{"compound": "monoclinic ordered Zr0.25Ti0.75N", "space_group": "C2/m, monoclinic", "system": "(010) face, 4.6 Å thick film", "method": "DFT-PBEsol", "mean NN distance [Å]": 2.042, "extent of the slab's atomic coordinates along the surface normal [Å]": 2.986, "shortest interatomic distance [Å]": 2.002}
{"compound": "TiTaNbC3", "space_group": "Imm2", "system": "(010) surface, 8.9 Å film", "method": "DFT-PBE", "mean NN distance [Å]": 2.132, "extent of the slab's atomic coordinates along the surface normal [Å]": 6.766, "shortest interatomic distance [Å]": 2.046}
{"compound": "trigonal Ge3C", "space_group": "P3m1, trigonal", "system": "(11-20) face, 7.2 Å thick film", "method": "DFT-PBEsol", "mean NN distance [Å]": 2.127, "extent of the slab's atomic coordinates along the surface normal [Å]": 7.111, "shortest interatomic distance [Å]": 1.862}
{"compound": "zinc-blende InSb", "system": "(110) face, 18.4 Å thick film", "method": "DFT-PBEsol", "mean NN distance [Å]": 2.816, "extent of the slab's atomic coordinates along the surface normal [Å]": 16.73, "shortest interatomic distance [Å]": 2.799}
{"compound": "rhombohedral ordered Sc0.5In0.5N", "space_group": "R-3m, rhombohedral", "system": "(10-10) face, 3.8 Å thick film", "method": "DFT-PBEsol", "mean NN distance [Å]": 2.122, "extent of the slab's atomic coordinates along the surface normal [Å]": 2.381, "shortest interatomic distance [Å]": 2.052}
{"compound": "antifluorite Na2S", "system": "(110) face, 7.0 Å thick film", "method": "DFT-PBE", "mean NN distance [Å]": 2.776, "extent of the slab's atomic coordinates along the surface normal [Å]": 4.537, "shortest interatomic distance [Å]": 2.760}
{"compound": "Co2Ni2Cu", "space_group": "R-3m", "system": "(10-11) surface, 4.2 Å film", "method": "DFT-PBEsol", "mean NN distance [Å]": 2.334, "extent of the slab's atomic coordinates along the surface normal [Å]": 3.321, "shortest interatomic distance [Å]": 2.299}
{"compound": "rhombohedral B4N2AsP", "space_group": "R3m, rhombohedral", "system": "(11-20) face, 4.5 Å thick film", "method": "DFT-PBE", "mean NN distance [Å]": 1.624, "extent of the slab's atomic coordinates along the surface normal [Å]": 3.888, "shortest interatomic distance [Å]": 1.425}
{"compound": "tetragonal tin lead sulfide SnPb2S3", "space_group": "I4/mmm, tetragonal", "system": "(110) face, 6.0 Å thick film", "method": "DFT-PBE", "mean NN distance [Å]": 2.652, "extent of the slab's atomic coordinates along the surface normal [Å]": 2.853, "shortest interatomic distance [Å]": 2.575}
{"compound": "MgZn3S3Se", "space_group": "Cm", "system": "(010) surface, 9.7 Å film", "method": "DFT-PBEsol", "mean NN distance [Å]": 2.317, "extent of the slab's atomic coordinates along the surface normal [Å]": 8.374, "shortest interatomic distance [Å]": 2.229}
{"compound": "orthorhombic ordered W0.25Mo0.75", "space_group": "Cmmm, orthorhombic", "system": "(010) face, 4.4 Å thick film", "method": "DFT-PBEsol", "mean NN distance [Å]": 2.548, "extent of the slab's atomic coordinates along the surface normal [Å]": 2.055, "shortest interatomic distance [Å]": 2.507}
{"compound": "SiO2", "system": "(100) thin film, roughly 8 Å in thickness, outermost O sites occupied by Se", "method": "DFT-PBE", "mean NN distance [Å]": 1.881, "thickness between the outermost atoms [Å]": 9.827, "substituent–host nearest-neighbor distance in the film [Å]": 2.374}
{"compound": "MnRh", "space_group": "Pm-3m", "system": "(110) surface, 12.7 Å film", "method": "DFT-PBEsol", "mean NN distance [Å]": 2.549, "extent of the slab's atomic coordinates along the surface normal [Å]": 10.70, "shortest interatomic distance [Å]": 2.479}
{"compound": "orthorhombic NaTaO3", "space_group": "Pnma, orthorhombic", "system": "(001) face, 11.1 Å thick film", "method": "DFT-PBE", "mean NN distance [Å]": 2.007, "extent of the slab's atomic coordinates along the surface normal [Å]": 10.39, "shortest interatomic distance [Å]": 1.815}
{"compound": "alpha-SnO", "system": "2D sheet, 4 monolayers", "method": "r2SCAN+rVV10", "mean NN distance [Å]": 2.221, "thickness between the outermost atoms [Å]": 16.77, "average layer spacing d_avg [Å]": 4.813}
{"compound": "trigonal cadmium zinc telluride Cd2ZnTe3", "space_group": "P3m1, trigonal", "system": "(11-20) face, 6.9 Å thick film", "method": "DFT-PBE", "mean NN distance [Å]": 2.733, "extent of the slab's atomic coordinates along the surface normal [Å]": 5.101, "shortest interatomic distance [Å]": 2.620}